crystal; symmetry; system; functional; common logarithm of the number of mobile holes per cubic centimetre at 700 K; Fermi level relative to the VBM at 700 K [eV]
BaSrO2; R-3m; put: K, on: Sr, density: 19, kelvin: 700, level: hse06-edges; py-sc-fermi, on r²SCAN's energies with HSE06's band edges; 15.4; 0.81